r²SCAN + SOC run on CsNa2As (Pmmn) finished: spin-orbit-induced spin splitting in the valence band = 0.00 meV, valence-band spin-splitting strength α_v = 0.00 eV Å, magnitude of the conduction-band spin splitting = 0.00 meV, spin-splitting coefficient α_CB = 0.00 eV Å
r2SCAN run on Pd15NiFe4 (P4/mmm, No. 123) finished: formation energy = -0.12 eV atom⁻¹